When C6H12N2O8 (space group P-1) (at 2 GPa) is calculated with HSE06+BSE, the binding energy of the lowest direct exciton is 3.312 eV.

When Cs3MoO3H3 (space group R3) (+1% uniaxial strain parallel to [1-100]) is calculated with HSE06+BSE, the binding energy of the lowest direct exciton is 1.801 eV and the energy of the lowest bright exciton is 2.766 eV.

When TeSe3O8 (space group Pm) (-1% uniaxial strain along [010]) is calculated with HSE06+BSE, the binding energy of the lowest direct exciton is 0.637 eV, the energy of the lowest bright exciton is 4.161 eV, the onset of strong absorption (10 per μm) is 4.008 eV, the reflectance at 589 nm is 15.68 % and the refractive index at 589 nm is 2.311.

When Ga3VO7 (space group R3m) is calculated with G0W0+BSE, the binding energy of the lowest direct exciton is 1.670 eV, the energy of the lowest bright exciton is 4.392 eV and the refractive index at 589 nm with excitons is 2.001.

We ran HSE06+BSE on Li4ZrS4 (space group I-42m) and found that its binding energy of the lowest direct exciton is 1.200 eV, its energy of the lowest bright exciton is 3.299 eV, its onset of strong absorption (10 per μm) is 3.239 eV, its reflectance at 589 nm is 14.45 % and its refractive index at 589 nm is 2.226.

When AlSH (space group P1) (on the lattice of GaSH) is calculated with G0W0+BSE, the binding energy of the lowest direct exciton is 0.876 eV, the energy of the lowest bright exciton is 3.035 eV and the refractive index at 589 nm with excitons is 2.358.

We ran HSE06+BSE on CaTe2O5 (space group C2/c) and found that its binding energy of the lowest direct exciton is 0.811 eV, its energy of the lowest bright exciton is 3.685 eV and its refractive index at 589 nm with excitons is 2.215.

When C10H6Ga2F4N4 (space group C2/m) (uniaxial [001] strain of +3%, laterally clamped) is calculated with HSE06+BSE, the binding energy of the lowest direct exciton is 1.548 eV, the energy of the lowest bright exciton is 3.584 eV and the refractive index at 589 nm with excitons is 1.825.

When BaSrScSbO6 (space group R3) is calculated with G0W0+BSE, the binding energy of the lowest direct exciton is 0.599 eV and the refractive index at 589 nm with excitons is 1.991.

When CsNa2TaSe3O (space group Cm) is calculated with G0W0+BSE, the binding energy of the lowest direct exciton is 0.941 eV, the energy of the lowest bright exciton is 3.764 eV and the refractive index at 589 nm with excitons is 2.084.

We ran HSE06+BSE on GaBiTa2O8 (space group Cm) (in the unit cell of InGaTa2O8) and found that its binding energy of the lowest direct exciton is 0.628 eV, its energy of the lowest bright exciton is 3.546 eV and its refractive index at 589 nm with excitons is 2.304.

When HfGeO4 (space group C2/m) is calculated with G0W0+BSE, the binding energy of the lowest direct exciton is 0.603 eV, the energy of the lowest bright exciton is 5.967 eV, the reflectance at 589 nm is 10.05 % and the refractive index at 589 nm is 1.928.